Calculated properties

Compound  Space group  Case  Theory  Remark  Result  experimental value
Cd7ZnS8  P3m1  -0.8% (11-20) biaxial strain  PET-OMat-S (machine-learned potential)  -  V/N 25.2 Å^3/atom  -
TiGe2TaO6  Fm-3m  at a pressure of 4 GPa  SevenNet-l3i5 (machine-learned potential)  -  V/N 12.2 Å^3/atom  -
BiNbBr8  C2/m  +0.75% (001) biaxial strain  PBE+D3(BJ)  -  length of lattice vector a 12.17 Å; b 8.100 Å; unit-cell parameter c 8.858 Å; D_calc 4.812 g/cm^3; ⟨d_NN⟩ 2.603 Å; shortest Bi–neighbor distance in the first coordination shell 2.756 Å  -
W4Mo3  Fmmm  +1% (001) biaxial strain  LAK  -  density of states within about 0.2 eV of the Fermi energy 0.433 states/eV per atom; energy relative to the unstrained structure 4.448 meV/atom; mean in-plane stress (negative in compression) 4.627 GPa  -
Re2O4Cl5  P1  (001)-plane biaxial strain: +1.5%, cell clamped out of plane  GGA-PBEsol  doubtful  electron effective mass m* 4.00 m_e  -
Ruddlesden-Popper barium orthostannate  I4/mmm  -  HSE06@PBE  -  calculated minimum direct energy gap 4.673 eV  -
Ta2NbCN2  Cm  Cm order with 56% unlike pairs  PET-OMat-S (machine-learned potential)  -  configurational energy (Pm ordering taken as zero) -0.024 meV/atom  -
CaFe2O4 (calcium ferrite)  P-1  -  GGA-PBE  not the ground state  density of states within about 0.4 eV of the Fermi energy 0.635 states/eV per atom; spin polarization near the Fermi level -4.84 %; largest local magnetic moment (spin contribution) 2.655 μ_B  CaFe2O4 (Pnma): ordered moment 4 μB (for Fe, 4.2 K)
Cs2Zn3ZrF12  R-3m  +1.2% (0001) biaxial strain  GGA-PBE  -  V/N 18.2 Å^3/atom  -
P2SeS2  -  sheet  GGA-PBE  -  electron affinity (EA) 3.69 eV  -
Ge2SSe  Amm2  -  rev-vdW-DF2  without LO-TO splitting  highest phonon wavenumber at q = 0 (without LO–TO splitting) 282 1/cm  -
MnCoNi2  Pmmm  -  DFT-LDA  -  density of states within about 0.4 eV of the Fermi energy 1.382 states/eV per atom; largest local magnetic moment (spin contribution) 2.692 μ_B  -
AuAgSn8  C222  fixed AuCuSn8 cell  optB88-vdW  doubtful  density of states within about 0.2 eV of the Fermi energy 0.474 states/eV per atom  -
Hg2Mg4Se5Te  P3m1  -  GGA-PBEsol  -  V/N 28.1 Å^3/atom  -
HfZrO4 (HZO)  Pmmn  -1% (001) biaxial strain  PET-MAD-S 1.6 (machine-learned potential)  -  energy relative to the unstrained structure 4.157 meV/atom; mean in-plane stress (negative in compression) -6.026 GPa  -
GePb2C2Sn  P3m1  -  PW91  doubtful: it includes the strain energy of another functional's geometry  enthalpy of formation 1.01 eV/atom  -
AgAlS2  P3m1  +1% uniaxial strain along [1-100]  r²SCAN  doubtful  orientationally averaged effective hole mass (harmonic average) 0.741 m_e  -
TaNbP2  Imm2  -  GGA-PBE  without LO-TO splitting  highest phonon wavenumber at q = 0 (without LO–TO splitting) 391 1/cm  -
InGa2Sb3  Imm2  +1% (001) biaxial strain  GGA-PBEsol  -  energy relative to the unstrained structure 1.218 meV/atom; mean in-plane stress (negative in compression) 0.676 GPa  -
SrCaPt6O8  Pm-3  -  PW91  -  density of states within about 0.4 eV of the Fermi energy 0.218 states/eV per atom  -
Hf3ZrSe8  P-4m2  -  LAK  doubtful: it includes the strain energy of another functional's geometry  enthalpy of formation -1.09 eV/atom  -
La4Se3S  Pm-3m  -  r²SCAN  without LO-TO splitting  highest phonon wavenumber at q = 0 (without LO–TO splitting) 211 1/cm  -
ScInO3  R3c  -1% (10-10) biaxial strain  GGA-PBEsol  -  energy relative to the unstrained structure 1.933 meV/atom; mean in-plane stress (negative in compression) -2.551 GPa  -
Hf3ZrO8  P-42m  -2.25% (001) biaxial strain  GGA-PBE  -  energy relative to the unstrained structure 20.38 meV/atom; mean in-plane stress (negative in compression) -13.06 GPa  -
Mo2Se3Te  Pmn21  -  PBE+D3(BJ)  -  orientationally averaged effective hole mass (harmonic average) 1.035 m_e  -
SrCdS2O8  Amm2  fixed CaCdS2O8 cell  PBEsol+D3(BJ)  -  electron effective mass m* 0.49 m_e  -
Mo2Ru  Fm-3m  at a pressure of 3 GPa  DFT-LDA  -  V/N 16.8 Å^3/atom  -
FePtPdNi  Pmmm  -  GGA-PBE  -  density of states within about 0.2 eV of the Fermi energy 0.879 states/eV per atom; mean carrier speed at the Fermi energy 3.079 10⁵ m/s; spin polarization near the Fermi level -56.81 %; largest local magnetic moment (spin contribution) 3.190 μ_B  -
InGaTe2  R3m  -  GGA-PBE  doubtful: it includes the strain energy of another functional's geometry  enthalpy of formation -0.32 eV/atom  -
Ni7Ge2Si2  P3m1  -  DFT-LDA  -  D_calc 8.186 g/cm^3; ⟨d_NN⟩ 2.284 Å; length of lattice vector a 3.847 Å; unit-cell parameter c 9.691 Å; mean radius of the first coordination shell around the nickel site 2.485 Å  -
NdCoO3 (neodymium cobaltite)  Pm-3m  -  GGA-PBEsol  -  magnetic moment per atom 0.00 μB per atom  -
MnPt2Pd9  P-3m1  -  GGA-PBEsol  -  D_calc 13.35 g/cm^3; ⟨d_NN⟩ 2.722 Å; length of lattice vector a 5.478 Å; unit-cell parameter c 6.713 Å; average of the 12 shortest interatomic distances from the Pd site 2.740 Å  -